GGA-PBEsol predicts that ordered In<sub>0.5</sub>Ga<sub>0.5</sub>Bi (P3m1) has an enthalpy of formation of 0.09 eV atom⁻¹.

GGA-PBEsol predicts that Cu<sub>6</sub>Pt (R-3) has an enthalpy of formation of -0.07 eV atom⁻¹.

r²SCAN gives ZnHg4Se2Te3 (C2/m) (remark: doubtful: it includes the strain energy of another functional's geometry) an enthalpy of formation of -0.11 eV atom⁻¹.

PET-OMat-S (machine-learned potential) gives Ir<sub>3</sub>PdCa<sub>2</sub>Ge<sub>2</sub>P<sub>2</sub> (C2) an enthalpy of formation of -0.73 eV atom⁻¹.

LAK gives C<sub>6</sub>H<sub>18</sub>B<sub>3</sub>Cl<sub>6</sub>N<sub>3</sub>Pb<sub>3</sub> (R3c) (remark: doubtful: it includes the strain energy of another functional's geometry) an enthalpy of formation of -0.48 eV atom⁻¹.

optB88-vdW gives In<sub>3</sub>HgZn<sub>2</sub>Ba<sub>6</sub> (Immm) (remark: doubtful: it includes the strain energy of another functional's geometry) an enthalpy of formation of -0.46 eV atom⁻¹.

optB88-vdW gives Ag<sub>3</sub>Pt<sub>4</sub>W (I4/mmm) (remark: doubtful: it includes the strain energy of another functional's geometry) an enthalpy of formation of -0.01 eV atom⁻¹.

r²SCAN gives NiCo<sub>2</sub>FeMn (Fmm2) (remark: doubtful: it includes the strain energy of another functional's geometry) an enthalpy of formation of 0.09 eV atom⁻¹.

r²SCAN gives Sn<sub>3</sub>In<sub>3</sub>Au<sub>4</sub> (P3m1) an enthalpy of formation of -0.20 eV atom⁻¹.

r²SCAN predicts that stillwellite-type BaBPO<sub>5</sub> has an enthalpy of formation of -2.95 eV atom⁻¹.

HSE06+D3(BJ) predicts that C<sub>18</sub>H<sub>12</sub>N<sub>2</sub>O<sub>2</sub> (C2) (remark: doubtful: it includes the strain energy of another functional's geometry) has an enthalpy of formation of 0.02 eV atom⁻¹.

PET-OMat-S (machine-learned potential) predicts that ZrBi<sub>3</sub>AuNa<sub>2</sub>S<sub>8</sub> (C2/m) has an enthalpy of formation of -0.72 eV atom⁻¹.

HSE predicts that ZnCd<sub>2</sub>Mg<sub>3</sub>Te<sub>6</sub> (P-4m2) has an enthalpy of formation of -0.81 eV atom⁻¹.

PET-OMat-S (machine-learned potential) predicts that MoV<sub>2</sub>Se<sub>4</sub>Te<sub>2</sub> (P3m1) (remark: doubtful: it includes the strain energy of another functional's geometry) has an enthalpy of formation of -0.55 eV atom⁻¹.

r²SCAN predicts that Zr<sub>2</sub>NaCl<sub>6</sub> (P-31m) has an enthalpy of formation of -1.89 eV atom⁻¹.

r2SCAN+rVV10 predicts that Re<sub>4</sub>S<sub>2</sub>Te<sub>3</sub>Se<sub>3</sub> (Pm) has an enthalpy of formation of -0.19 eV atom⁻¹.